| compound | space group | case | method | K$_{0}$ [GPa] |
|---|---|---|---|---|
| K$_{4}$CdAs$_{2}$ | R$\bar{3}$m | - | r²SCAN+rVV10 | 17 |
| Ba$_{2}$Ir$_{4}$B | Imm2 | no spin | r2SCAN | 125 |